- Ni2Ir in Immm, (051) surface: r²SCAN+rVV10 workfunction 5.05 eV
- Er-Ag-Pb compound ErAgPb in F4̄3m, (100) facet: r²SCAN workfunction 3.60 eV
- nickel titanium silicide (Ni₂TiSi) in P6₃/mmc, (0001) facet: r²SCAN (remark: on the Ti side of (0001), O next to Ti, H to Ni) energy of dissociatively adsorbed H₂O with adjacent fragments, using the r²SCAN functional -2.60 eV
- hafnium molybdenum nitride (HfMoN₂) in P6₃/mmc: HSE06 computed electronic band gap 0.00 eV
- full-Heusler Ni₂MnSn: r²SCAN elastic shear modulus 46 GPa, Young's modulus of elasticity 126 GPa
- lanthanum cobalt germanide (LaCoGe₂) in Cmcm: r²SCAN max. atomic moment 1.04 Bohr magnetons, volume magnetization μ_0M 0.00 T, Fermi-level spin polarization magnitude 0.00 %, energy change from FM to the most stable non-FM ordering -33 meV per magnetic atom
- Ta₁₆SiC₈As₇ in P6̄m2: r²SCAN density ρ 13.01 g/cc, signed distance to the hull of all other phases (positive above) 13 meV per atom, cohesion energy 7.31 eV/atom, electronic DOS g(E_F) 0.30 per eV per atom
- Zr-Sn compound Zr₃Sn in I4̄: r²SCAN formation enthalpy -0.38 eV/atom
- magnesium hafnium oxide (Mg₆HfO₈) in Fm3̄m: an optimally tuned hybrid (PBE-based) tuned SR EXX fraction 31.0 %, mean-square spread of the Wannier orbital chosen for optimal tuning 1.02 Å²
- sphalerite-type ZnPo: B3LYP formation enthalpy -0.53 eV/atom
- Ir-In compound IrIn₃ in P4₂/mnm, (111) facet: RPBE workfunction 3.84 eV
- AgInTeSe in I212121: r²SCAN high-frequency dielectric constant ε_∞ (r2SCAN) 9.15
- Ag2MgGeSe4 in Pc, elements: metals: r²SCAN+rVV10 lowest formation energy of an A_B + B_A antisite defect pair 0.23 eV
- AgBSe₂ in I4̄2d: r²SCAN magnetization M 0.00 μB per atom
- Bi5Ru2O12 in C2/m, face: (0 0 1): a learned potential, on slabs that it relaxed and DFT didn't weighted surface energy ⟨γ⟩ from the Wulff construction (slabs optimised with an ML potential, not with DFT) 0.60 J m⁻², percentage area of the dominant form in the equilibrium habit, from slabs optimised with a machine-learned interatomic potential and not DFT 18 %, flatness of the Wulff polyhedron based on surface slabs relaxed only with a machine-learned force field 1.44, elongation of the Wulff construction from slabs optimized with a machine learning interatomic potential but not with DFT 1.08, sphericity of the equilibrium crystal shape from slabs relaxed with a machine-learning potential rather than DFT 0.92, relative area of the {001} form in the equilibrium morphology (slabs optimised with a machine-learning force field, not by DFT) 15 %
- Ag-Au compound Ag₃Au₄ in Immm: r²SCAN magnetization M 0.00 μB per atom